Calculations on the C_{i}–Sn_{Si} complex in silicon (charge -1, spin 1/2, about Cs symmetry, nucleus: Si with 1 C at 1.79 Å and 3 Si at 2.32 to 2.41 Å, 3.1 Å from the atom with the most spin) with r²SCAN on HSE06 geometries (remark: probably depends on the cell's size; the isotropic part lacks core polarization) yield an isotropic part of the ²⁹Si hyperfine tensor of -54.0 MHz and an anisotropic ²⁹Si hyperfine constant b (A∥ = a + 2b) of -0.62 MHz.